Simulation summary

LiSbO2 (space group P21/c, #14) was studied in r2SCAN+rVV10 shifted to the HSE06 gap, where its RI at 589 nm (along b) equals 1.98, its refractive index along the c axis at 589 nm equals 2.05 and its n_a(589 nm) equals 2.08.